[PBEsol+DMFT] Ca6RuO8 (calcium ruthenium oxide) in Fm-3m, vanadium replacing Ru, 1-in-4 replacement: highest long-lived on-site d-electron moment in the paramagnetic (PM) phase = 1.794 μB, largest instantaneous d-electron local moment = 2.115 μB
[PBEsol+DMFT] La2NiO4 in Cmce, Sc substituting for La, 25% Sc: highest long-lived on-site d-electron moment in the paramagnetic (PM) phase = 1.845 μB, largest instantaneous d-electron local moment = 1.895 μB
[PBEsol+DMFT] (010) LaOSe2V surface in C2/m, 5.8 Å thin film: highest long-lived on-site d-electron moment in the paramagnetic (PM) phase = 2.933 μB, largest instantaneous d-electron local moment = 3.070 μB
[PBEsol+DMFT] TaFe in Pm-3m: highest long-lived on-site d-electron moment in the paramagnetic (PM) phase = 0.883 μB, largest instantaneous d-electron local moment = 1.865 μB
[PBEsol+DMFT] CrO5P in P4/n, two-dimensional crystal, 1L: highest long-lived on-site d-electron moment in the paramagnetic (PM) phase = 1.046 μB, largest instantaneous d-electron local moment = 1.809 μB
[PBEsol+DMFT] full-Heusler Co2MnSi, Re replacing Co, 1-in-16 replacement: highest long-lived on-site d-electron moment in the paramagnetic (PM) phase = 3.311 μB, largest instantaneous d-electron local moment = 3.508 μB
[PBEsol+DMFT] Ta3Nb4C3N4 in P3m1, O substituting for N (site 2 of 4), 25% O: highest long-lived on-site d-electron moment in the paramagnetic (PM) phase = 0.123 μB, largest instantaneous d-electron local moment = 1.626 μB
[PBEsol+DMFT] GeNi3Te2 in P6_3/mmc, two-dimensional crystal, 2-layer slab: highest long-lived on-site d-electron moment in the paramagnetic (PM) phase = 0.078 μB, largest instantaneous d-electron local moment = 0.991 μB, mass enhancement factor = 1.248
[PBEsol+DMFT] Hf2MnCo3 in R-3m: highest long-lived on-site d-electron moment in the paramagnetic (PM) phase = 1.760 μB, largest instantaneous d-electron local moment = 2.544 μB
[PBEsol+DMFT] Mn-Co-Cu-Al compound MnCoCuAl in F-43m: highest long-lived on-site d-electron moment in the paramagnetic (PM) phase = 3.194 μB, largest instantaneous d-electron local moment = 3.414 μB
[PBEsol+DMFT] Mg-Mn-Rh compound MgMn2Rh3 in P4/mmm, neutral missing Rh atom (14-fold site), 24 atoms/cell: highest long-lived on-site d-electron moment in the paramagnetic (PM) phase = 3.870 μB, largest instantaneous d-electron local moment = 3.989 μB
[PBEsol+DMFT] Co3Ga2Ge2 (cobalt gallium germanide) in C2/m: highest long-lived on-site d-electron moment in the paramagnetic (PM) phase = 0.210 μB, largest instantaneous d-electron local moment = 1.373 μB, mass enhancement factor = 1.365
[PBEsol+DMFT] Heusler MnRu2Sb: highest long-lived on-site d-electron moment in the paramagnetic (PM) phase = 3.695 μB, largest instantaneous d-electron local moment = 3.831 μB
[PBEsol+DMFT] Co-Ag-Al compound Co2AgAl4 in R-3m: highest long-lived on-site d-electron moment in the paramagnetic (PM) phase = 0.357 μB, largest instantaneous d-electron local moment = 1.393 μB
[PBEsol+DMFT] karrooite (MgTi2O5) in Cmcm: highest long-lived on-site d-electron moment in the paramagnetic (PM) phase = 0.045 μB, largest instantaneous d-electron local moment = 1.166 μB
[PBEsol+DMFT] Y-Sc-Rh-Pt compound YScRhPt in P4mm: highest long-lived on-site d-electron moment in the paramagnetic (PM) phase = 0.092 μB, largest instantaneous d-electron local moment = 1.191 μB, mass enhancement factor = 1.040